First-principles data

compound & space group & system & functional & calculated widest DOS gap near the Fermi level EF [eV] & calculated occupied-unoccupied gap [eV] \\
\hline
ordered Ge₀.₅Si₀.₅O₂ & Cmmm & silver-for-silicon substitution (AgSi), in-plane biaxial strain of -1.5%, (001)-oriented ({001} in the tetragonal setting), 1 of 8 sites doped & DFT (r2SCAN) & 2.767 & 0.281 \\
ordered Cd₀.₅Hg₀.₅S₀.₅Se₀.₅ & R3m & neutral mercury-on-selenium antisite defect (HgSe), 28-atom supercell, -3% in-plane biaxial strain, (0001)-oriented in the ordered crystal's frame & hybrid DFT (HSE06) & 0.875 & 0.360 \\